| crystal | space group | case | functional | remark | result |
|---|---|---|---|---|---|
| a Si dangling bond (backed by two Si and one O) near the interface of HfO2/SiO2 on Si(001) | - | 0.5 Å into the Si from interface 4, the lower (001) face of Si against SiO2, total charge 0, reaction: Si• + H2O → Si-OH + H | RPBE + transition-state theory with a kT/h prefactor | one path at one site in one model; the released atom ends up bonded, not free; not checked against measurements | log10 of the zero-point-energy-corrected forward reaction frequency in Hz (s⁻¹) at 125 °C 0.1; log10 of the zero-point-energy-corrected forward reaction frequency in Hz (s⁻¹) at 400 °C 5.6; decadic logarithm of the ZPVE-corrected rate constant of the reverse reaction in s⁻¹ at 125 °C -2.1; decadic logarithm of the ZPVE-corrected rate constant of the reverse reaction in s⁻¹ at 400 °C 4.3 |
| beta-Si3N4 (0001) surface, 6.0 NH2/nm² + 6.0 NH/nm² | - | reaction Hf-N-H* + Si2Cl6 → Hf-N-Si(SiCl3)Cl2* + HCl (next cycle's ligand exchange; following N-H* + HfCl4 → N-HfCl3* + HCl and then N-HfCl3* + NH3 → N-HfCl2(NH2)* + HCl and then N-HfCl2(NH2)* + NH3 → N-HfCl(NH2)2* + HCl and then N-HfCl(NH2)2* + NH3 → N-Hf(NH2)3* + HCl; the grafted Hf is bonded to one N and two NH2 of the surface; SiCl3 = trichlorosilyl), 1.50 nm² simulation cell | transition-state theory on rev-vdW-DF2//r2SCAN+rVV10 | r2SCAN+rVV10 missed its lab check on barriers; a higher saddle may lie on the way; a lower path may exist; the products lie above the transition state | log10 of the rate coefficient in s⁻¹ for crossing the barrier out of the adsorbed state at 100 °C 6.4; log10 of the rate coefficient in s⁻¹ for crossing the barrier out of the adsorbed state at 200 °C 7.7; log10 of the rate coefficient in s⁻¹ for crossing the barrier out of the adsorbed state at 300 °C 8.5; log10 of the rate coefficient in s⁻¹ for crossing the barrier out of the adsorbed state at 400 °C 9.1 |
| gaseous GaCl(OEt) | - | name: chloro(ethoxo)gallium | CCSD(T)//ωB97X-D3(BJ) | not checked against measurements | ionisation energy (vertical) 8.62 eV; adiabatic ionisation potential (AIP) 7.52 eV; vertical EA 2.04 eV; electron affinity E(optimized neutral) − E(optimized anion) 2.74 eV; anion vertical electron detachment energy (VEDE) 3.39 eV |
| additional Sb atom in organosilicate glass (SiCOH) with a 25% fraction of CH2 bridging groups | - | in charge state +3, EF = (E_VBM + E_CBM)/2, averaged over the most favourable site per cell | r2SCAN+rVV10 on r2SCAN geometries | not checked against measurements; the glass is a bond-switching model | solution energy with bulk antimony as the reference state 9.18 eV; solution energy relative to an isolated Sb atom 6.39 eV |
| bare platinum(111) | - | reaction [C2H3O2]* + MoCl5 → Cl* + [C2H3O2]MoCl4* at a full inhibitor layer of acetic acid (bound by AcOH → C2H3O2* + ½ H2; 7.2 per nm²), surface cell area 1.67 nm², p = 10 Pa | transition-state theory on optB88-vdW//r2SCAN+rVV10 | not checked against measurements; an unconfirmed saddle; each molecule is taken to wait as the bound ion; the adsorbed precursor is ionized, so this holds only at about one per cell; with estimated vibrations | activation energy for reaction out of the adsorbed state from the Arrhenius equation at 400 °C 2.67 eV; log10 of the rate constant from the adsorbed state in s⁻¹ at 400 °C -8.1 |
| free-standing rutile (P42/mnm) TiO2(001) slab with 10 cation layers | - | 4 × (NH in place of O) per 84 Å² on each face, 2×2 supercell | r2SCAN+rVV10 | not checked against measurements | average surface M–N_3c bond length 1.94 Å; average Bader charge on surface N atoms bonded to 3 cations -1.42 e; mean d(M–NH2) for surface NH2 bonded to 1 cation 1.89 Å; avg. NH2 Bader charge (at the surface, bound to 1 cation) -0.48 e; average surface M–O_2c bond length 1.83 Å; average Bader charge on surface O atoms bonded to 2 cations -1.10 e |
| elementary step CH2C(O)CHC(CH2)O* → CH2C(O)CHC(CH)O* + H* on CO-covered Ru(0001) with 3.9 preadsorbed CO per nm² | - | periodic surface cell of 1.02 square nanometres | harmonic transition-state theory on rev-vdW-DF2 | this method missed its lab check on clean surfaces' barriers | log10 k_fwd (s⁻¹) at 200 °C 3.6; log10 k_fwd (s⁻¹) at 300 °C 5.4; log10 k_fwd (s⁻¹) at 400 °C 6.6; log10 of the reverse rate constant in s⁻¹ at 300 °C, per site at unit coverages 7.9 |
| polar o-ZrO2 co-doped with cation-site Gd (12.5%) and anion-site F (6.25%) | - | stress-free, Zr28Gd4O60F4 SQS supercell, one configuration | r2SCAN+rVV10 | - | average QTAIM atomic charge of Gd 2.22 e; average QTAIM atomic charge of Zr 2.69 e; average QTAIM atomic charge of O -1.35 e; average QTAIM atomic charge of F -0.82 e |
| MgO | No. 225 | pair made of an interstitial H atom and an interstitial H atom (H_i–H_i), charge -1, spin 1/2, about D2h symmetry, nucleus: Mg with 1 H at 2.04 Å and 6 O at 2.04 to 2.19 Å, 2.04 Å from the atom with the most spin, mean of 4 alike | PBEsol on HSE06 geometries | this charge is never the stable one; the isotropic part lacks core polarization | isotropic HFCC of magnesium-25 -3.53 MHz; anisotropic ²⁵Mg hyperfine coupling constant b (A∥ = a + 2b) -0.79 MHz |
| gaseous Zr(NEtMe) | - | name: (ethylmethylamido)zirconium | ωB97M-V without VV10//ωB97X-D3(BJ) | not checked against measurements; a ground state's spin is unsure | rotationally averaged electronic polarisability in the static limit 24.4 Å^3 |
| gaseous Ti(MeCp)F3⁻ | - | doublet, anion of: trifluoro(methylcyclopentadienyl)titanium | ωB97X-D3(BJ) | - | min. Hirshfeld spin on one F atom 0.01; most positive spin population of an individual fluorine atom from Hirshfeld analysis 0.04 |
| amorphous SiO2 with 4.1 OH/nm² | - | reaction O-H* + Ru(cymene)(chd) → O-Ru(chd)(cymene·H)* (Ru(cymene)(chd) = (1,3-cyclohexadiene)(p-cymene)ruthenium) at a full inhibitor layer of bis(dimethylamino)dimethylsilane (bound by SiMe2(NMe2)2 + H* → SiC4H12N* + C2H7N; 2.1 per nm²), 1.45 nm² periodic slab model | HSE06-D3(BJ)//r2SCAN+rVV10 | not checked against measurements; one patch of a glass that a learned potential made; the slab has a lower form | ΔEr for forming the adsorbed products from the non-interacting reactants 1.19 eV |
| t-ZrO2 | - | Se-on-O substitution (SeO) | G0W0 from r2SCAN + r2SCAN relaxation energies | an unsure finite-size correction; the host's gap may be too narrow; not converged with the cell's size; not checked against measurements | transition level (6+/2+) above Ev 2.38 eV |
| Hf0.5Zr0.5O2:Y (12.5 cat%) in the monoclinic P21/c phase with compensating V_O on 3.12% of sites | - | film constrained in plane to the (001) net of the polar phase, biaxially strained by 0%, own lowest-energy orientation, alloy modeled by one Hf14Zr14Y4O62 SQS | DFT (LDA) | not checked against measurements | shortest edge length of the pseudo-cubic unit cell 5.036 Å; intermediate edge length of the pseudocubic cell 5.195 Å; length of the longest pseudocubic cell edge 5.266 Å |
| interstitial Cu at the Σ19 (331)[1-10] symmetric tilt grain boundary in diamond-cubic Si | - | charge +1, one solute atom per 0.97 nm² | DFT (r2SCAN) | not checked against measurements; no finite-size charge correction | segregation energy at the most stable site, relative to an interstitial site in bulk Si (negative = favorable segregation) -0.22 eV |
| gaseous FeBr2(CO)2⁻ | - | quartet, anion of: dibromodicarbonyliron | r2SCAN-D4//ωB97X-D3(BJ) | - | doublet–quartet electronic energy gap (ED − EQ) 0.02 eV |